Simulation summary

HSE06 on r2SCAN geometries gives an O atom (bonded to 3 In and 1 Zn; 3.46 Å from the defect) at interstitial H (charge -1; as H on metal; nearest metals Zn at 1.6 Å, Zn at 1.8 Å, In at 2.9 Å, Zn at 3.0 Å and In at 3.3 Å) in amorphous In-Ga-Zn oxide (In:Ga:Zn = 1:1:4) (remark: such values missed their lab check; a learned potential made the glass; usually not the lowest form at this charge) a ¹⁷O quadrupole coupling constant (C_Q) of -2.64 MHz.